{"formula": "hydroxylated α-cristobalite SiO₂(101) with 4.9 single silanols per nm²", "case": "reaction O-Ta(NMe2)4* + NH3 → O-Ta(NH2)(NMe2)3* + HNMe2 (co-reactant's ligand exchange; following O-H* + Ta(NMe2)5 → O-Ta(NMe2)4* + HNMe2; the grafted Ta is bonded to one O of the surface), 1.63 nm² slab cell", "xc": "r2SCAN+rVV10", "remark": "not checked against measurements", "reactant adsorption energy (negative if bound) [eV]": -0.62, "energy change on going from the separated reactants to the separated products [eV]": 0.23, "reaction energy for the lowest-energy site found, between separated reactants and separated products [eV]": -0.11, "product-complex energy relative to the separated reactants (products adsorbed, not yet desorbed) [eV]": -0.67, "desorption energy of the gas-phase product [eV]": 0.90}
{"formula": "protolytic equilibrium [Mn(SO₄)(H₂O)₅] ⇌ [Mn(SO₄)(OH)(H₂O)₄]⁻ + H⁺ in aqueous medium", "case": "ligand, in any protonation state: sulfate", "xc": "ωB97M-V/SMD//B3LYP-D4 with no outer waters and a literature proton hydration energy", "remark": "this method missed its lab check; the method's mean absolute error on like measurements is 4.1 log units", "−log Ka at 25 °C": 12.5, "standard Gibbs free energy of reaction at 25 °C [kJ/mol]": 71.5}
{"formula": "otherwise H-covered GaN(000-1)", "case": "reaction SiH3* + H* → SiH4(g) (recombinative desorption) at two neighbouring top atoms (N-SiH3 and N-H), H on three top atoms in four, 1.05 nm² cell", "xc": "r2SCAN+rVV10", "zero-point vibrational energy (ZPVE) correction to the reaction energy for forming the separated products [eV]": -0.21}
{"formula": "antiparallel bilayer of H-WTe2 on SnS2 in AbC AcA stacking", "case": "stacking listed bottom to top, anions in uppercase, layers strained to a common in-plane lattice constant", "xc": "HSE06 on r2SCAN+rVV10 geometries", "remark": "not checked against measurements", "valence-band maximum (VBM) at K vs. vacuum above the slab [eV]": -5.074, "layer 1 character of the valence-band maximum (bottom layer = 1) [%]": 1, "layer 2 character of the valence-band maximum (bottom layer = 1) [%]": 99, "E_CBM at M w.r.t. the vacuum above the top surface [eV]": -4.675, "layer 1 character of the conduction-band minimum (bottom layer = 1) [%]": 95, "layer 2 character of the conduction-band minimum (bottom layer = 1) [%]": 5}
{"formula": "Ru₅₄Al₃₆C₁₀ as a non-crystalline solid", "case": "amorphized by a melt-quench cycle", "xc": "LDA on PBEsol geometries", "remark": "a learned potential made the glass", "N(EF) [states/(eV atom)]": 0.65}
{"formula": "gaseous SeCl(NiPr2)", "case": "name: chloro(diisopropylamido)selenium", "xc": "binary-encounter-Bethe (BEB) theory on G0W0 levels//ωB97X-D3(BJ)", "remark": "not checked against measurements", "E(σ_max) for electron-impact ionization [eV]": 70}
{"formula": "(110) face of silicon with every top atom singly terminated by hydrogen and a subsequent HF loading of 1.6 nm⁻²", "case": "recoil ejection of SiHF2 from the surface, entire SiHF₂ fragment knocked perpendicularly away from the surface, initially held by 1 Si–Si bond with its Si atom 0.91 Å lower than the highest atom, lateral cell area 1.25 nm², 0 K", "xc": "r2SCAN molecular dynamics", "remark": "this method missed its lab check on differences between elements' cohesive energies; the threshold for a recoil of one of its atoms alone could be quite different", "threshold recoil energy [eV]": 4.85, "threshold recoil energy normalized to the frozen-atom removal energy": 1.62}
{"formula": "reaction Sn(CH₃)₄(g) + Si₂H₆(g) → Sn(SiH₃)(CH₃)₃(g) + SiH₃CH₃(g)", "xc": "PW6B95-D3(BJ)//ωB97X-D3(BJ)", "remark": "not checked against measurements", "H(TS) − H(separated reactants) at 298 K on the singlet (S = 0) surface [kJ/mol]": 252.0}
{"formula": "aluminum-doped Ga₂O₃ in the α (R-3c) phase (Al on 6.25% of Ga sites, 2.6×10²¹ Al atoms per cm³)", "case": "periodic neutral impurities, r2SCAN lattice of the undoped host, spin-orbit coupling neglected", "xc": "LAK on r2SCAN geometries", "remark": "not checked against measurements", "no. of free carriers per dopant (host conduction or valence band)": 0.00}
{"formula": "Ru(CH₃CH(CH₂)CH₃)Cl(CO)₃ adsorbate on the (Al,Ru)-terminated RuAl(110) slab", "xc": "rev-vdW-DF2", "remark": "a ligand is bound by another atom than usual", "shortest Ru-Al distance (adsorbate Ru, surface Al) [Å]": 2.58, "shortest bond from adsorbate Ru to surface Ru [Å]": 2.69, "shortest C-Ru distance (adsorbate C, surface Ru) [Å]": 1.99, "shortest C-Al distance (adsorbate C, surface Al) [Å]": 2.32, "shortest O-Ru distance (adsorbate O, surface Ru) [Å]": 2.22, "shortest Cl-Ru distance (adsorbate Cl, surface Ru) [Å]": 2.50}
{"formula": "clean β-Ga₂O₃(010) slab", "case": "surface Ga atom (bonded to 3 O, and to S of the adsorbate; level with the adsorbate-free surface's top heavy atom; one of 2 alike) beside reacted H2S (split into SH (on Ga) and H (on O)), coverage 0.73 × 10¹⁴ cm⁻²", "xc": "HSE06 ΔSCF on r2SCAN+rVV10 geometries", "remark": "its lab check passed, but had no case like this; the surface is metastable, as it has a lower form; other products may be lower", "Ga 2p3/2 core-level shift with respect to the substrate line [eV]": -0.09}
{"formula": "P impurity at the coincidence interface of (111)-oriented Cu and (0001)-oriented Ti", "case": "1 solute per 0.66 nm², 4:3 surface unit cell match, twist angle 30°, Ti strain -0.6% and -0.6%", "xc": "DFT (r2SCAN)", "remark": "this method missed its lab check; an idealized interface, with no sites tried inside the Ti; the conductor would break within itself first", "free-surface minus interface segregation energy per solute atom (Rice-Wang, negative = embrittling), with the solute on the Ti fracture surface [eV]": -1.49, "change in work of separation per unit area (solute on the Ti fracture surface) [J/m2]": -0.36}
{"formula": "hydroxylated cubic bixbyite In₂O₃(111) with 3.4 bridging OH groups per nm²", "case": "reaction O-H* + In(EtCp) → O-In* + EtCpH (first ligand exchange), 1.78 nm² slab cell", "xc": "r2SCAN+rVV10", "remark": "this method missed its lab check on barriers; a higher saddle may lie on the way", "activation barrier relative to the adsorbed state [eV]": 1.36, "saddle-point energy relative to the separated reactants [eV]": -0.31, "barrier for the back reaction of the adsorbed products [eV]": 0.14, "overall reaction barrier, maximum energy rise from any state to a subsequent state, including product desorption [eV]": 1.94}
{"formula": "a-HfO₂-coated a-InGaZn₄O₇", "case": "O atom (bonded to 1 Ga at 1.96 Å and 3 Zn at 1.98 to 2.15 Å; 2.4 Å from the defect's centre; 4.3 Å into the amorphous InGaZn4O7 from the interface) at an O vacancy (charge 0; 2.0 Å into the amorphous InGaZn4O7 from the interface) in a stack", "xc": "r2SCAN ΔSCF on HSE06 geometries", "remark": "atoms' shifts narrowly missed their lab check; one small model of the interface; includes a wider rearrangement of the stack; atoms move off their sites", "ΔEB(O 1s) relative to the same atom in the defect-free system [eV]": 0.18}
{"formula": "baddeleyite (ZrO₂)", "case": "nitrogen–nitrogen complex (N_O–N_O), charge +1, spin 1/2, on the O site with 3 Zr at a mean 2.09 Å and the O site with 3 Zr at a mean 2.09 Å, about C1 symmetry, nucleus: Zr with 6 O at 2.09 to 2.27 Å and 1 N at 2.22 Å, 3.03 Å from the atom with the most spin", "xc": "r2SCAN on HSE06 geometries", "remark": "the isotropic part lacks core polarization; in a test radical the isotropic part was over 25% off the all-electron value", "b(⁹¹Zr) (axial hf coupling, A∥ = a + 2b) [MHz]": -5.94}
{"formula": "aqueous-phase [TeOF(OH)₂]−", "case": "disphenoidal, singlet", "xc": "ωB97M-V/SMD//B3LYP-D4 with no outer waters", "HOMO eigenvalue [eV]": -9.718, "E_LUMO (possibly a diffuse state) [eV]": 0.735, "solvation energy from a continuum solvent model [kJ/mol]": -306.4, "molecular dipole moment referenced to the center of mass [D]": 6.74}
{"formula": "hydroxylated (111) surface of bixbyite-type Y₂O₃ with a bridging OH coverage of 3.1 nm⁻²", "case": "surface Y atom (bonded to 6 O, and to Cl of the adsorbate; 1.5 Å below the adsorbate-free surface's top heavy atom; one of 4 alike) beside reacted HfCl4 (split into Cl3Hf (on O and Y) and Cl (on Y)), coverage 0.52 × 10¹⁴ cm⁻²", "xc": "PBEsol ΔSCF on r2SCAN+rVV10 geometries", "remark": "its lab check passed, but had no case like this; other products may be lower; less sure for a transition metal in a compound", "Y 3d5/2 core-level shift with respect to the substrate line [eV]": 0.40}
{"formula": "clean beta-phase Si₃N₄(10-10) substrate after ZrCl₄ adsorption", "case": "molecularly adsorbed at 0.76 per nm²", "xc": "r2SCAN+rVV10", "remark": "not checked against measurements; the gap nearly closes, so it's sensitive to the cell and method; at best metastable, as a reacted form is lower in r2SCAN+rVV10", "E_ads (negative for stable adsorption) [eV]": -0.78}
{"formula": "polar o-HfO₂ co-doped on the cation sublattice with Al (12.5%) and Mo (6.25%)", "case": "unstressed, disorder represented by a single Hf₂₆Al₄Mo₂O₆₄ quasirandom cell", "xc": "DFT (r2SCAN)", "average low-frequency dielectric constant at constant strain": 26.0, "clamped static relative permittivity along a (long axis)": 19.1, "constant-strain static dielectric constant, b-axis component": 29.4, "εc at fixed strain (static, polar axis)": 29.6}
{"formula": "threefold-coordinated Ge atom with one dangling bond and three Ge neighbours, near the interface between SiO₂ and Ge(001)", "case": "1.1 Å into the Ge from interface 2, total charge 0, reaction: Ge• + HF → Ge-F + H", "xc": "LC-ωPBE", "remark": "one path at one site in one model; not checked against measurements", "reaction energy [eV]": 1.54}
{"formula": "TaC", "sg": "Fm-3m, cubic", "case": "free-standing [110] NW (diameter 0.6 nm), 8-atom Ta₄C₄ repeat unit, axial transport at 300 K", "xc": "DFT (r2SCAN)", "remark": "not checked against measurements; magnetic here, unlike the bulk, perhaps spuriously", "ballistic Landauer conductance [G₀]": 0.921, "ballistic conductance normalised to cross-sectional area [×10¹⁵ S/m²]": 0.253, "ballistic conductance per unit area relative to bulk": 0.235, "(σ/τ)/(σ/τ)_bulk at equal constant τ": 0.140, "relative contribution of the higher-conductance spin channel to the ballistic conductance [%]": 50}
{"formula": "transition state for conversion of Sn(CH₃)Cl₃ and HCl into SnCl₄ and CH₄ by homogeneous vapor-phase protonolysis", "case": "on the singlet potential energy surface", "xc": "ωB97X-D3(BJ)", "unsigned imaginary frequency νi [1/cm]": 1292, "Hirshfeld fragment charge (first reactant) [e]": 0.10}
{"formula": "a-InZnO (In:Zn = 1:5)", "case": "Zn atom (bonded to 4 O at 1.96 to 2.03 Å), pristine, quenched model 5", "xc": "DFT (r2SCAN)", "remark": "such values missed their lab check; a learned potential made the glass; the sign means little, as η is near 1", "C_Q(⁶⁷Zn) [MHz]": 7.2, "η (EFG)": 0.93}
{"formula": "Ga₇AlAs₈", "sg": "F-43m, cubic", "case": "iridium at the aluminum position (Ir_Al), chemically ordered alloy", "xc": "DFT (r2SCAN)", "Ir–As nearest-neighbour bond length for charge +2 [Å]": 2.38, "off-center distance of the Ir dopant, charge state +2 [Å]": 0.05, "Ir–As nearest-neighbour bond length for charge +1 [Å]": 2.39, "off-center distance of the Ir dopant, charge state +1 [Å]": 0.01, "Ir–As nearest-neighbour bond length for charge 0 [Å]": 2.38, "off-center distance of the Ir dopant, charge state 0 [Å]": 0.15}
{"formula": "cleavage of the ring–SiCl bond in cyclo[C(CH₃)(SiCl)CHCHCHCH]*, giving (MeCp)* and SiCl*, on the (021) face of ZrSi₂ terminated by Si (axes c < a < b)", "xc": "r2SCAN+rVV10//rev-vdW-DF2", "remark": "not checked against measurements", "reaction energy relative to isolated adsorbed species, without coadsorbate interactions [eV]": -0.92}
{"formula": "HfZrO₄", "sg": "Pc, monoclinic", "case": "tantalum–hydrogen complex (Ta_Hf–Hᵢ), polar orthorhombic phase, Hf and Zr in alternate (001) planes, charge -1, spin 1/2, about C1 symmetry, nucleus: Zr with 7 O at 2.03 to 2.27 Å, 3.42 Å from the atom with the most spin", "xc": "PBEsol on HSE06 geometries", "remark": "not checked against measurements", "⁹¹Zr quadrupole coupling constant CQ [MHz]": 26.8}
{"formula": "HF* → F* + H* elementary step on the (110) facet of ZrAl₃ in the D0₂₃ structure (Al termination)", "xc": "harmonic transition-state theory on optB88-vdW//rev-vdW-DF2", "remark": "the same calculation in rev-vdW-DF2 missed its lab check on barriers", "log10 of the forward rate constant in s⁻¹ at 200 °C": 12.5, "log10 of the forward rate constant in s⁻¹ at 300 °C": 12.5, "log10 of the forward rate constant in s⁻¹ at 400 °C": 12.4, "log10 of the reverse rate coefficient in s⁻¹ per surface site at 300 °C, for unit coverages of the reacting species": -4.3, "common logarithm of the reaction probability per molecule striking the surface from the gas at 300 °C": -0.1}
{"formula": "excess argon atom in a-Ta₂N", "case": "mean of the supercells, without zero-point correction", "xc": "PBEsol on rescaled r2SCAN geometries", "remark": "not checked against measurements; the glass itself settled at a site, which makes this unsure; a most stable site has a host atom moved to another place, and a lower one may have been missed; a site's energy may be too low, if the glass itself settled; a learned potential made the glass", "insertion energy at the most favourable site per atom, with respect to Ar gas [eV]": 3.44}
{"formula": "gaseous Ge(OH)(Me-amd)", "case": "name: (N,N'-dimethylacetamidinato)(hydroxo)germanium", "xc": "binary-encounter-Bethe (BEB) theory on G0W0 levels//ωB97X-D3(BJ)", "remark": "not checked against measurements", "E(σ_max) for electron-impact ionization [eV]": 74}
{"formula": "interstitial Mo solute atom in hydrogen-containing amorphous silicon nitride (SiN:H, 20% H)", "case": "cell average, taking the minimum-energy configuration from each cell", "xc": "DD-PBE0 on r2SCAN geometries", "remark": "not checked against measurements; the glass is a bond-switching model; the guest binds to a flaw of the glass in some cells", "(3+/+) thermodynamic transition level above the valence band edge [eV]": 1.75}
{"formula": "a-InZnO (In:Zn = 1:1)", "case": "10 O atoms (those within 4 Å of the defect) at an O vacancy holding one H (charge +1; as H on metal; the missing O was bonded to 1 In and 2 Zn; nearest metals Zn at 1.8 Å, Zn at 1.9 Å, In at 2.4 Å, In at 3.4 Å and Zn at 3.5 Å)", "xc": "DFT (r2SCAN)", "remark": "not checked against measurements; a learned potential made the glass; without the cell's charged background, about 0.2 eV higher per unit of positive charge", "mean initial-state O 1s core-level shift (CLS) in binding energy vs. the same atoms without the defect [eV]": 0.06}
{"formula": "diffusion of the interstitial C along the coincidence interface of NiAl(110) with Ta-terminated WC-type TaN(0001)", "case": "surface cell ratio 13:20, misorientation 16.1°, ε1 = 1.5% and ε2 = -0.6% in TaN", "xc": "DFT (r2SCAN)", "remark": "this method missed its lab check; an idealized interface", "energy barrier to migration along [001] [eV]": 1.48, "energy barrier to migration along [1-10] [eV]": 1.48, "migration barrier along the easiest direction, referenced to bulk [eV]": 1.05, "migration barrier in the easiest direction minus the bulk's, plus the segregation energy [eV]": -1.96}